TASK run on an O vacancy with added H near the interface of amorphous Al2O3 on amorphous In3GaZn2O8, 0.4 Å into the amorphous Al2O3 from interface 1 (remark: one site in one model; one charge is only metastable; the passivant doesn't stay bonded at the defect; includes a wider rearrangement of the stack; its depth differs with its charge; the same calculation in HSE06 missed its lab check) finished: +3/+1 CTL referenced to the VBM of amorphous In3GaZn2O8 = 2.23 eV
DFT (r2SCAN) run on interstitial H near the a-HfO2/a-In3GaZn2O8 interface, 3.0 Å into the amorphous In3GaZn2O8 from interface 1, bonded to 1 O at charge +1, bonded to 1 Ga + 1 In at charge -1 (remark: one site in one model; a metastable level in HSE06; the glass itself may hold the carrier; the same calculation in HSE06 missed its lab check) finished: 0/-1 CTL referenced to the VBM of amorphous In3GaZn2O8 = 0.58 eV